Computed values

- monoclinic HfO2 [P21/c], Si on Hf's site next to a vacancy of Hf: r²SCAN (remark: the host may rearrange around Si_Hf–v_Hf(0); Si_Hf–v_Hf can rearrange into a lower defect) metastable transition level above valence band (0/-1) 1.16 eV